Simulation summary

amorphous InGaO_x (In/Ga = 1/2), H atom (of a hydroxyl; nearest O at 0.975 and 2.26 Å; its O has Ga at 1.88 Å (which has 4 O), In at 2.21 Å (5 O)) at interstitial H (charge -1; as a hydroxyl; nearest metals Ga at 2.4 Å, Ga at 2.5 Å, Ga at 2.8 Å, In at 2.9 Å and In at 3.2 Å) by LAK on r²SCAN geometries (remark: such values missed their lab check, which had only other elements; a learned potential made the glass; metals trap two of the electrons, and in HSE06 such forms are almost never as stable as charge +1; includes a lasting rearrangement of the glass) => quadrupole coupling C_Q of ²H 0.266 MHz, field-gradient asymmetry η 0.08
amorphous Ga-Zn oxide (Ga:Zn = 1:2), H atom (of a hydroxyl; nearest O at 0.969 and 2.42 Å; its O has Zn at 2.01 Å (which has 4 O), Zn at 2.04 Å (4 O), Zn at 2.05 Å (4 O)) at interstitial H (charge +1; as a hydroxyl; nearest metals Zn at 2.4 Å, Zn at 2.5 Å, Zn at 2.6 Å, Zn at 3.2 Å and Zn at 3.2 Å) by HSE06 on r²SCAN geometries (remark: such values missed their lab check, which had only other elements; a learned potential made the glass) => quadrupole coupling C_Q of ²H 0.295 MHz, field-gradient asymmetry η 0.04
In-Ga-Zn oxide (amorphous, 1:3:6 metal atomic ratio), H atom (neighbours Ga at 1.60 Å (which has 4 O), Zn at 1.84 Å (4 O); nearest O at 2.32 and 2.49 Å) at an O vacancy with one H 3.7 Å away (charge -1; as H on metal; the missing O was bonded to 1 Ga and 3 Zn; the metals nearest to the vacant site are Ga at 1.3 Å, Ga at 1.7 Å, Zn at 2.3 Å, Zn at 3.3 Å and Zn at 3.4 Å) by LAK on r²SCAN geometries (remark: such values missed their lab check, which had only other elements; a learned potential made the glass; metals trap two of the electrons, and in HSE06 such forms are almost never as stable as charge +1) => quadrupole coupling C_Q of ²H 0.060 MHz, field-gradient asymmetry η 0.56
amorphous InGaO_x (In/Ga = 1/1), H atom (neighbours Ga at 1.73 Å (which has 4 O), Ga at 1.75 Å (3 O); nearest O at 2.48 and 2.58 Å) at an O vacancy holding two H (charge +2; as one H on metal and a hydroxyl; the missing O was bonded to 3 Ga; nearest metals Ga at 1.9 Å, Ga at 2.0 Å, Ga at 2.4 Å, In at 3.3 Å and Ga at 3.3 Å) by LAK on r²SCAN geometries (remark: such values missed their lab check, which had only other elements; a learned potential made the glass) => quadrupole coupling C_Q of ²H 0.078 MHz, field-gradient asymmetry η 0.17
amorphous In-Ga-Zn oxide (In:Ga:Zn = 4:1:1), H atom (neighbours Ga at 1.78 Å (which has 4 O), In at 1.84 Å (5 O); nearest O at 2.47 and 2.48 Å) at an O vacancy with one H 4.2 Å away (charge -1; as H on metal; the missing O was bonded to 1 In and 2 Ga; the metals nearest to the vacant site are Zn at 1.7 Å, In at 1.8 Å, In at 2.3 Å, In at 2.4 Å and Ga at 3.5 Å) by HSE06 on r²SCAN geometries (remark: such values missed their lab check, which had only other elements; a learned potential made the glass; metals trap two of the electrons, and in HSE06 such forms are almost never as stable as charge +1) => quadrupole coupling C_Q of ²H 0.073 MHz, field-gradient asymmetry η 0.16
In-Ga-Zn oxide (amorphous, 2:3:1 metal atomic ratio), H atom (of a hydroxyl; nearest O at 0.983 and 1.84 Å; its O has In at 2.29 Å (which has 6 O), In at 2.38 Å (5 O), In at 2.41 Å (6 O)) at interstitial H (charge -1; as a hydroxyl; nearest metals Ga at 2.3 Å, In at 2.8 Å, In at 2.8 Å, In at 2.9 Å and Ga at 2.9 Å) by r²SCAN (remark: such values missed their lab check, which had only other elements; a learned potential made the glass; metals trap two of the electrons, and in HSE06 such forms are almost never as stable as charge +1; includes a lasting rearrangement of the glass) => quadrupole coupling C_Q of ²H 0.235 MHz, field-gradient asymmetry η 0.04
amorphous InZnO_x (In/Zn = 1/2), H atom (of a hydroxyl; nearest O at 0.968 and 1.97 Å; its O has Zn at 2.07 Å (which has 5 O), Zn at 2.13 Å (4 O), In at 2.36 Å (6 O)) at interstitial H (charge +1; as a hydroxyl; nearest metals Zn at 2.5 Å, Zn at 2.5 Å, Zn at 2.7 Å, Zn at 2.7 Å and In at 2.8 Å) by LAK on r²SCAN geometries (remark: such values missed their lab check, which had only other elements; a learned potential made the glass) => quadrupole coupling C_Q of ²H 0.289 MHz, field-gradient asymmetry η 0.05
amorphous InGaO_x (In/Ga = 3/1), H atom (neighbours Ga at 1.69 Å (which has 4 O), In at 2.01 Å (5 O); nearest O at 2.37 and 2.47 Å) at interstitial H (charge -1; as H on metal; nearest metals Ga at 1.7 Å, In at 2.0 Å, Ga at 2.6 Å, In at 3.6 Å and Ga at 3.7 Å) by HSE06 on r²SCAN geometries (remark: such values missed their lab check, which had only other elements; a learned potential made the glass; usually not the lowest form at this charge) => quadrupole coupling C_Q of ²H 0.050 MHz, field-gradient asymmetry η 0.40
In-Ga-Zn oxide (amorphous, 2:1:2 metal atomic ratio), H atom (of a hydroxyl; nearest O at 0.966 and 2.72 Å; its O has Zn at 2.07 Å (which has 3 O), In at 2.24 Å (6 O), Zn at 2.25 Å (5 O)) at interstitial H (charge -1; as a hydroxyl; nearest metals Zn at 2.6 Å, Zn at 2.7 Å, In at 2.7 Å, Ga at 3.0 Å and Zn at 3.2 Å) by LAK on r²SCAN geometries (remark: such values missed their lab check, which had only other elements; a learned potential made the glass; it may ionize in a larger cell; metals trap two of the electrons, and in HSE06 such forms are almost never as stable as charge +1; includes a lasting rearrangement of the glass) => quadrupole coupling C_Q of ²H 0.306 MHz, field-gradient asymmetry η 0.04
amorphous Ga-Zn oxide (Ga:Zn = 5:1), H atom (neighbours Ga at 1.62 Å (which has 3 O), Ga at 2.13 Å (4 O); nearest O at 2.66 and 2.74 Å) at an O vacancy holding two H (charge 0; as two H on metals; the missing O was bonded to 3 Ga; nearest metals Ga at 1.8 Å, Ga at 2.1 Å, Ga at 2.2 Å, Ga at 3.1 Å and Zn at 3.4 Å) by LAK on r²SCAN geometries (remark: such values missed their lab check, which had only other elements; a learned potential made the glass) => quadrupole coupling C_Q of ²H 0.074 MHz, field-gradient asymmetry η 0.16
In-Ga-Zn oxide (amorphous, 3:1:1 metal atomic ratio), H atom (neighbours Zn at 1.64 Å (which has 4 O), In at 2.22 Å (5 O), In at 2.25 Å (5 O); nearest O at 2.40 and 2.48 Å) at an O vacancy with one H 2.9 Å away (charge -1; as H on metal; the missing O was bonded to 2 In, 1 Ga and 1 Zn; the metals nearest to the vacant site are Ga at 1.4 Å, In at 2.0 Å, In at 2.2 Å, Zn at 2.4 Å and Ga at 3.2 Å) by HSE06 on r²SCAN geometries (remark: such values missed their lab check, which had only other elements; a learned potential made the glass; the structure isn't a minimum in HSE06; it may ionize in a larger cell; metals trap two of the electrons, and in HSE06 such forms are almost never as stable as charge +1) => quadrupole coupling C_Q of ²H 0.055 MHz, field-gradient asymmetry η 0.38
In-Ga-Zn oxide (amorphous, 3:2:1 metal atomic ratio), H atom (of a hydroxyl; nearest O at 1.007 and 1.60 Å; its O has Ga at 1.97 Å (which has 5 O), In at 2.22 Å (6 O), In at 2.36 Å (6 O)) at interstitial H (charge -1; as a hydroxyl; nearest metals Ga at 2.4 Å, In at 2.7 Å, Ga at 2.8 Å, Ga at 3.0 Å and Ga at 3.0 Å) by LAK on r²SCAN geometries (remark: such values missed their lab check, which had only other elements; a learned potential made the glass; metals trap two of the electrons, and in HSE06 such forms are almost never as stable as charge +1) => quadrupole coupling C_Q of ²H 0.174 MHz, field-gradient asymmetry η 0.11
amorphous Ga-Zn oxide (Ga:Zn = 1:5), H atom (of a hydroxyl; nearest O at 0.966 and 2.23 Å; its O has Zn at 1.99 Å (which has 4 O), Zn at 2.03 Å (4 O), Zn at 2.31 Å (5 O)) at an O vacancy holding two H (charge +2; as one H on metal and a hydroxyl; the missing O was bonded to 4 Zn; nearest metals Zn at 1.9 Å, Zn at 1.9 Å, Zn at 2.3 Å, Zn at 2.9 Å and Zn at 3.1 Å) by HSE06 on r²SCAN geometries (remark: such values missed their lab check, which had only other elements; a learned potential made the glass) => quadrupole coupling C_Q of ²H 0.307 MHz, field-gradient asymmetry η 0.06
amorphous InZnO_x (In/Zn = 2/1), H atom (of a hydroxyl; nearest O at 0.970 and 2.15 Å; its O has In at 2.21 Å (which has 6 O), In at 2.27 Å (5 O)) at interstitial H (charge -1; as a hydroxyl; nearest metals Zn at 2.3 Å, In at 2.5 Å, In at 2.7 Å, In at 2.8 Å and In at 2.9 Å) by HSE06 on r²SCAN geometries (remark: such values missed their lab check, which had only other elements; a learned potential made the glass; it may ionize in a larger cell; metals trap two of the electrons, and in HSE06 such forms are almost never as stable as charge +1) => quadrupole coupling C_Q of ²H 0.281 MHz, field-gradient asymmetry η 0.05
In-Ga-Zn oxide (amorphous, 5:1:3 metal atomic ratio), H atom (neighbours Zn at 1.62 Å (which has 3 O), In at 2.09 Å (5 O); nearest O at 2.58 and 2.62 Å) at an O vacancy holding one H (charge -1; as H on metal; the missing O was bonded to 3 In and 1 Zn; nearest metals In at 2.0 Å, In at 2.0 Å, Zn at 2.3 Å, In at 2.5 Å and In at 3.7 Å) by HSE06 on r²SCAN geometries (remark: such values missed their lab check, which had only other elements; a learned potential made the glass; it may ionize in a larger cell; metals trap two of the electrons, and in HSE06 such forms are almost never as stable as charge +1) => quadrupole coupling C_Q of ²H 0.045 MHz, field-gradient asymmetry η 0.50
amorphous In2O3, H atom (neighbours In at 1.96 Å (which has 5 O), In at 2.00 Å (5 O); nearest O at 2.66 and 2.67 Å) at an O vacancy holding two H (charge +2; as one H on metal and a hydroxyl; the missing O was bonded to 4 In; nearest metals In at 2.1 Å, In at 2.1 Å, In at 2.4 Å, In at 2.6 Å and In at 3.5 Å) by r²SCAN (remark: such values missed their lab check, which had only other elements; a learned potential made the glass) => quadrupole coupling C_Q of ²H 0.030 MHz, field-gradient asymmetry η 0.87